First-principles data

compound & symmetry & system & functional & formation energy [eV atom⁻¹] & measured \\
\hline
BaGa2Se5Sr & Pca21 & - & r2SCAN meta-GGA & -1.42 & - \\
CoFeMn2 & C2/m & - & r2SCAN meta-GGA & -0.09 & - \\
Al3O6Ru & P2/c & - & r2SCAN meta-GGA & -2.67 & - \\
CuGa2Mn3 & P-3m1 & - & r2SCAN meta-GGA & -0.14 & - \\
CrFe4Mn3Ti3Zr & Pm & - & r2SCAN meta-GGA & -0.13 & - \\
NbCo2As3 & P-6m2 & no spin & r2SCAN+rVV10 & -0.39 & - \\
Cu2SiO4 & R-3 & - & r2SCAN+U & -1.68 & - \\
arsenic telluride & P21/c & - & r2SCAN+D4 & 0.02 & As2Te3 (C2/m): formation enthalpy -9 kcal/mol (298 K) \\
Ag2CuF2O4S & Cm & - & r2SCAN meta-GGA & -1.20 & - \\
AgFeO4Se & P21 & - & r2SCAN+U+rVV10 & -0.96 & - \\
CuPd2Rb2S4 & C2/m & - & r2SCAN+rVV10 & -0.78 & - \\
O6RuVY & C2 & - & r2SCAN meta-GGA & -2.44 & - \\